First-principles data

Q: What does DFT-HSE06 give for a neutral vacancy on the Sr sublattice (V$_{\mathrm{Sr}}$) in Sr$_{2}$Au$_{3}$Al$_{4}$Sb [No. 115] (30-atom cell)?
A: The N(E) within ~0.4 eV of E$_{F}$ is 0.359 states/eV per atom.

Q: What does AM05 give for VMn3Se6 [R3] (remark: not the ground state)?
A: The N(E) within ~0.4 eV of E$_{F}$ is 0.870 states/eV per atom, the DOS spin polarization near E$_{F}$ is -3.75 % and the maximum atom-resolved spin moment is 3.059 μ_B.

Task: estimate the DFT-r2SCAN result for a neutral Sc vacancy in Sc2CS [R-3m] (28-atom cell).
Answer: N(E) within ~0.4 eV of E$_{F}$ 0.379 states/eV per atom

Q: What does DFT-r2SCAN give for TiFe$_{4}$In [No. 216] (remark: doubtful)?
A: The N(E) within ~0.4 eV of E$_{F}$ is 0.763 states/eV per atom, the DOS spin polarization near E$_{F}$ is -32.35 % and the maximum atom-resolved spin moment is 2.432 μ_B.

Q: What does DFT-PBEsol give for a neutral vacancy on the Pd sublattice (V$_{\mathrm{Pd}}$) in PdCuIn$_{4}$ [No. 97] (24-atom cell) (remark: doubtful)?
A: The N(E) within ~0.4 eV of E$_{F}$ is 0.384 states/eV per atom.

Q: What does r2SCAN+SOC give for the neutral La self-interstitial (La$_{\mathrm{i}}$) in La$_{2}$Co$_{2}$Si [No. 166] (35-atom cell)?
A: The N(E) within ~0.4 eV of E$_{F}$ is 0.940 states/eV per atom.

Q: What does r2SCAN+rVV10 give for gray antimony (Sb)?
A: The N(E) within ~0.4 eV of E$_{F}$ is 0.184 states/eV per atom.

Task: estimate the MS-PBEl result for Si-site Sb (Sb$_{\mathrm{Si}}$) (next to 3 Co, 5 Hf and 1 Si) in Hf$_{3}$CoSi$_{3}$ [No. 12] (8.33% Sb) (remark: doubtful: the average over energy may be far from the value at the Fermi level itself, and can even change the other way).
Answer: N(E) within ~0.4 eV of E$_{F}$ 0.511 states/eV per atom

Task: estimate the HSE06+D3(BJ) result for a neutral vacancy on the Te sublattice (V$_{\mathrm{Te}}$) (site 3 of 3) in Hf$_{2}$Pt$_{2}$Se$_{5}$Te$_{3}$ [No. 6] (24-atom cell).
Answer: N(E) within ~0.4 eV of E$_{F}$ 0.164 states/eV per atom

Q: What does HSE03 give for a neutral Si interstitial in Ca2TiPt3Si4 [P-4m2] (30-atom cell)?
A: The N(E) within ~0.4 eV of E$_{F}$ is 0.377 states/eV per atom.

Q: What does DFT (LDA) give for Mg7CdRh4 [C2/m] (close pair)?
A: The N(E) within ~0.4 eV of E$_{F}$ is 0.398 states/eV per atom.

Task: estimate the DFT-PBEsol result for a neutral Hf-on-Fe antisite (Hf$_{\mathrm{Fe}}$) in Hf$_{3}$FeCo$_{2}$ [No. 164] (36-atom cell).
Answer: N(E) within ~0.4 eV of E$_{F}$ 0.834 states/eV per atom, DOS spin polarization near E$_{F}$ 6.03 %, net spin magnetic moment per cell 8.764 μ_B and maximum atom-resolved spin moment 0.839 μ_B

Q: What does DFT-PBEsol give for the neutral Sc self-interstitial (Sc$_{\mathrm{i}}$) in Sc$_{2}$Mn$_{2}$CSi$_{2}$ [No. 139] (35-atom cell)?
A: The N(E) within ~0.4 eV of E$_{F}$ is 0.768 states/eV per atom, the DOS spin polarization near E$_{F}$ is -1.58 % and the maximum atom-resolved spin moment is 0.414 μ_B.

Q: What does HSEsol+SOC give for AuSbTe [No. 12]?
A: The N(E) within ~0.4 eV of E$_{F}$ is 0.217 states/eV per atom.

Task: estimate the DFT-HSE06 result for Fe$_{2}$PtPd [No. 10] (remark: doubtful: the cells may differ in a second way, such as a distortion that only some of them made, so their differences needn't come from the stated change).
Answer: N(E) within ~0.4 eV of E$_{F}$ 0.267 states/eV per atom and DOS spin polarization near E$_{F}$ -34.42 %

Q: What does DFT-PBEsol give for a neutral vacancy on the Ga sublattice (V$_{\mathrm{Ga}}$) in BaPd$_{3}$Ga$_{2}$ [No. 191] (36-atom cell)?
A: The N(E) within ~0.4 eV of E$_{F}$ is 0.320 states/eV per atom.